DFT results

compound & space group & case & functional & remark & net moment [μB per atom] \\
\hline
AgFeC₂O₆ & R3̄, #148 & ε = -3% along [0001], all other strain components zero & PBE0 & not the ground state & 0.50 \\